Simulation summary

| Formula | Space group | Case | Functional | Remark | Result |
|---|---|---|---|---|---|
| Ca4PBr5 | C2/m | (010) surface, 6.2 Å film | MGGAC | - | EA 2.45 eV |
| Ag4Zn2Al | Cmmm | Si substituting for Al, 1 in 4 | r²SCAN | doubtful | energy of substitution 0.69 eV |
| Hf$_{3}$Ni$_{2}$SiGe$_{3}$ | Cm | - | PET-OMat-S (machine-learned potential) | - | incompressibility 145 GPa |
| Mg$_{2}$Al$_{2}$Se$_{3}$Te$_{2}$ | P$\bar{3}$m1 | 2D slab, 1 layer | HSE06+D3 | - | calculated smallest direct gap 3.211 eV; directionally averaged hole effective mass (harmonic mean) 0.516 mₑ |